Calculations on the reaction HCl(g) → Cl(surface) + 1/2 H2(g) on InP(110) slab, initially bare, with Cl surface coverage of 10.9 atoms per square nanometre (A = 1.47 nm² per surface cell) with HSE06//r²SCAN+rVV10 (remark: r2SCAN+rVV10 missed its lab check on metals; a rebuilt layer, which a real surface needn't reach) yield an average ΔE of reaction over the coverage range from zero to the present coverage of -0.52 eV.
Calculations on the reaction H2O(g) → O(surface) + H2(g) on Cl-terminated Ge(111) (one Cl per top Ge) with 7.2 O per nm² adsorbed (A = 1.25 nm² per surface cell) with HSE06//r²SCAN+rVV10 (remark: r2SCAN+rVV10 missed its lab check on metals; a rebuilt layer, which a real surface needn't reach) yield an average ΔE of reaction over the coverage range from zero to the present coverage of 0.58 eV.
Calculations on the reaction H(g) → H(surface) on GaN(10-10) slab, initially bare, with H surface coverage of 8.1 atoms per square nanometre (A = 0.99 nm² per surface cell) with rev-vdW-DF2//r²SCAN+rVV10 (remark: not checked against measurements) yield an average ΔE of reaction over the coverage range from zero to the present coverage of -3.32 eV.
Calculations on the reaction HF(g) → F(surface) + 1/2 H2(g) on Rh(100) slab, initially bare, with F surface coverage of 27.9 atoms per square nanometre (A = 1.15 nm² per surface cell) with rev-vdW-DF2//r²SCAN+rVV10 (remark: r2SCAN+rVV10 missed its lab check; a rebuilt layer, which a real surface needn't reach; its electronic state is in doubt; r2SCAN+rVV10's magnetism here may be an artefact) yield an average ΔE of reaction over the coverage range from zero to the present coverage of 0.57 eV.
Calculations on the reaction O(surface) + 1/2 S2(g) → S(surface) + 1/2 O2(g) on initially bare rutile SnO2(110), after replacing 1.6 O per nm² by S (A = 1.29 nm² per surface cell) with r²SCAN+rVV10 (remark: not checked against measurements; sensitive to the slab's thickness) yield an average ΔE of reaction over the coverage range from zero to the present coverage of 1.00 eV.
Calculations on the reaction O(surface) + 2 HF(g) → 2 F(surface) + H2O(g) on fluorinated monoclinic HfO2(001), with 7.6 bridging F per nm², after replacing 5.7 O per nm² by 2 F each (A = 1.05 nm² per surface cell) with r²SCAN+rVV10 (remark: not checked against measurements; the starting surface has a lower form) yield an average ΔE of reaction over the coverage range from zero to the present coverage of -1.59 eV and a mean energy of reaction for raising the coverage from 3.8 per nm² to this value of -1.06 eV.
Calculations on the reaction O(surface) + 1/2 S2(g) → S(surface) + 1/2 O2(g) on initially bare bixbyite Y2O3(111), after replacing 1.5 O per nm² by S (1.94 nm² cell) with RPBE//r²SCAN+rVV10 (remark: not checked against measurements) yield an average ΔE of reaction over the coverage range from zero to the present coverage of 1.52 eV.
With rev-vdW-DF2//r²SCAN+rVV10, we obtain for the reaction O(g) → O(surface) on diamond(100)-(2×1), with one H on each dimer atom, after adsorbing 2.0 O per nm² (A = 1.01 nm² per surface cell) (remark: r2SCAN+rVV10 missed its lab check on metals; a rebuilt layer, which a real surface needn't reach) an average ΔE of reaction over the coverage range from zero to the present coverage of -4.82 eV.
With r²SCAN+rVV10, we obtain for the reaction 1/2 N2(g) → N(surface) on Al(100) slab, initially bare, with N surface coverage of 6.3 atoms per square nanometre (A = 1.27 nm² per surface cell) (remark: this method missed its lab check; a rebuilt layer, which a real surface needn't reach) an average ΔE of reaction over the coverage range from zero to the present coverage of -1.97 eV and a mean energy of reaction for raising the coverage from 3.1 per nm² to this value of -2.22 eV.
Calculations on the reaction HF(g) → F(surface) + 1/2 H2(g) on initially bare Au(111), after adsorbing 13.7 F per nm² (0.87 nm² cell) with rev-vdW-DF2//r²SCAN+rVV10 (remark: r2SCAN+rVV10 missed its lab check; a rebuilt layer, which a real surface needn't reach) yield an average ΔE of reaction over the coverage range from zero to the present coverage of 1.14 eV.
With r²SCAN+rVV10, we obtain for the reaction O(surface) + Br2(g) → 2 Br(surface) + 1/2 O2(g) on initially clean a-Al2O3 after O → 2 Br exchange at 0.9 O sites per nm² (A = 1.11 nm² per surface cell) (remark: not checked against measurements; a rebuilt layer, which a real surface needn't reach; one patch of a glass that a learned potential made) an average ΔE of reaction over the coverage range from zero to the present coverage of -0.71 eV.
Calculations on the reaction S(g) → S(surface) on initially bare Nb(110), after adsorbing 3.3 S per nm² (0.92 nm² cell) with rev-vdW-DF2//r²SCAN+rVV10 (remark: r2SCAN+rVV10 missed its lab check) yield an average ΔE of reaction over the coverage range from zero to the present coverage of -6.61 eV.